{"formula": "tetragonal PrNi2Bi2", "sg": "P4/nmm", "case": "(113)-oriented surface, spin-unpolarized", "xc": "DFT-r2SCAN", "surface energy [J/m2]": 0.75}
{"formula": "Ta2N", "sg": "P42/mnm", "case": "(210) surface", "xc": "DFT-r2SCAN", "remark": "perhaps lowered by a distortion", "surface energy [J/m2]": 2.54}
{"formula": "Sm2Ru5Ga9", "sg": "I4/mmm", "case": "(114) surface", "xc": "DFT-r2SCAN", "surface energy [J/m2]": 1.57}
{"formula": "tetragonal Nb4WSi3", "sg": "I4/mcm", "case": "(210)-oriented surface", "xc": "DFT-r2SCAN", "surface energy [J/m2]": 2.61}
{"formula": "tetragonal Pd4Se", "sg": "P-421c", "case": "(100)-oriented surface", "xc": "r²SCAN+rVV10", "surface energy [J/m2]": 1.51}
{"formula": "rhombohedral Ca2Hf7O16", "sg": "R-3", "case": "(11-26)-oriented surface", "xc": "DFT-r2SCAN", "surface energy [J/m2]": 1.30}
{"formula": "Ir3Si2", "sg": "P-3m1", "case": "(10-13) surface", "xc": "DFT-r2SCAN", "surface energy [J/m2]": 2.38}
{"formula": "orthorhombic Sc3HfTa2N6", "sg": "Cmcm", "case": "(011)-oriented surface", "xc": "DFT-r2SCAN", "surface energy [J/m2]": 2.39}
{"formula": "hcp Y", "sg": "P63/mmc", "case": "(10-10) surface", "xc": "DFT-r2SCAN", "surface energy [J/m2]": 1.09}
{"formula": "monoclinic Ag2PbSe3", "sg": "Cc", "case": "(111)-oriented surface", "xc": "r²SCAN+rVV10", "remark": "perhaps lowered by a distortion", "surface energy [J/m2]": 0.38}
{"formula": "Al4SbP3", "sg": "Amm2", "case": "(111) surface", "xc": "r²SCAN+rVV10", "surface energy [J/m2]": 1.12}
{"formula": "monoclinic ScAl7N8", "sg": "Cm", "case": "(010)-oriented surface", "xc": "DFT-r2SCAN", "surface energy [J/m2]": 3.23}
{"formula": "monoclinic SnGeTe2", "sg": "Pm", "case": "(010)-oriented surface", "xc": "r²SCAN+rVV10", "surface energy [J/m2]": 0.39}
{"formula": "half-Heusler MgNiSb", "case": "(100)-oriented surface, spin-unpolarized", "xc": "DFT-r2SCAN", "surface energy [J/m2]": 1.23}
{"formula": "rhombohedral Rb2Zn3F8", "sg": "R-3m", "case": "(0001)-oriented surface", "xc": "r²SCAN+rVV10", "surface energy [J/m2]": 0.35}
{"formula": "tetragonal Ta2Au", "sg": "P42/mnm", "case": "(201)-oriented surface", "xc": "DFT-r2SCAN", "surface energy [J/m2]": 2.56}
{"formula": "monoclinic rhodium silicide (RhSi)", "sg": "P21/c", "case": "(10-2)-oriented surface", "xc": "DFT-r2SCAN", "surface energy [J/m2]": 1.46}
{"formula": "orthorhombic Ta3AlC", "sg": "Cmcm", "case": "(130)-oriented surface", "xc": "DFT-r2SCAN", "surface energy [J/m2]": 2.33}
{"formula": "NaSnO(AsO4)", "sg": "C2/c", "case": "(100) surface", "xc": "r²SCAN+rVV10", "surface energy [J/m2]": 0.79}
{"formula": "tetragonal Zr4NbGa3", "sg": "I4/mcm", "case": "(211)-oriented surface", "xc": "DFT-r2SCAN", "surface energy [J/m2]": 1.91}
{"formula": "Pd5InAs", "sg": "P4/mmm", "case": "(112) surface", "xc": "DFT-r2SCAN", "surface energy [J/m2]": 1.27}
{"formula": "rock-salt yttrium antimonide", "case": "(100)-oriented surface", "xc": "r²SCAN+rVV10", "surface energy [J/m2]": 0.74}
{"formula": "Zr3BiN", "sg": "Pm-3m", "case": "(100) surface", "xc": "DFT-r2SCAN", "surface energy [J/m2]": 0.84}
{"formula": "monoclinic Ni7Ir3", "sg": "C2/m", "case": "(100)-oriented surface", "xc": "DFT-r2SCAN", "surface energy [J/m2]": 2.40}